Computed values

TiP [P-6m2]
functional: DFT-r2SCAN
density of states within about 0.4 eV of the Fermi level: 0.434 states/eV per atom
spin polarisation near the Fermi level: 8.81 %
largest spin moment on one atom: 0.607 μB

NbSe2Br2 [C2/m], +3.6% biaxial strain parallel to (001)
functional: GW (G₀W₀@PBE)
calculated band gap: 1.23 eV

omega-Ta [P6/mmm]
functional: PET-OMat-S (machine-learned potential)
remark: without LO-TO splitting
top optical phonon: 145 cm⁻¹

MgCuH3F [Amm2]
functional: PET-MAD-S 1.6 (machine-learned potential)
energy of formation: -0.67 eV per atom